Formula; Case; Method; Remark; Isotropic component of the ⁶⁹Ga hyperfine coupling tensor [MHz]; Smallest-magnitude principal component of the ⁶⁹Ga HFC tensor [MHz]; Gallium-69 principal hyperfine parameter A of intermediate magnitude [MHz]; Principal ⁶⁹Ga HFCC (largest in magnitude) [MHz]
amorphous Ga2O3; "Ga atom (neighbours O at 1.83, 1.86, 1.86 and 1.87 Å; nearest metal Ga at 3.05 Å; 4.07 Å from the defect) at an O vacancy (charge +1; the missing O was bonded to 3 Ga; nearest metals Ga at 1.7 Å, Ga at 1.9 Å, Ga at 2.4 Å, Ga at 3.3 Å and Ga at 3.6 Å)"; LAK on r²SCAN geometries; "not checked against measurements; a learned potential made the glass; the isotropic part lacks core polarization; this form is never the stable one in HSE06"; 85.7; 82.6; 82.8; 91.7
amorphous gallium zinc oxide with an atomic Ga:Zn ratio of 5:1; "Ga atom (neighbours O at 1.87, 1.91, 2.01 and 2.17 Å; nearest metal Ga at 2.73 Å; 1.85 Å from the defect) with the most spin in its sphere at an O vacancy holding one H (charge 0; as H on metal; the missing O was bonded to 3 Ga and 1 Zn; nearest metals Ga at 1.6 Å, Ga at 1.9 Å, Ga at 2.3 Å, Zn at 2.7 Å and Ga at 3.4 Å)"; r2SCAN; "not checked against measurements; a learned potential made the glass; this method's Ga and In couplings were 30 to 70% too small in two measured radicals; the isotropic part lacks core polarization; this form is never the stable one in HSE06"; 2129; 2063; 2065; 2258
amorphous InGaZnO4 generated with a cooling rate of 3 K/ps; "Ga atom (neighbours O at 1.83, 1.85 and 1.90 Å; nearest metal Ga at 3.12 Å; 1.83 Å from the defect) with the most spin in its sphere at an O vacancy (charge +1; the missing O was bonded to 1 Ga and 3 Zn; nearest metals Ga at 1.8 Å, Zn at 2.1 Å, Zn at 2.9 Å, Zn at 3.1 Å and Ga at 3.3 Å)"; HSE06 on r²SCAN geometries; "not checked against measurements; a learned potential made the glass; it may ionize in a larger cell; this method's Ga and In couplings were 30 to 70% too small in two measured radicals; the isotropic part lacks core polarization; this form is never the stable one in HSE06"; 2279; 2203; 2205; 2429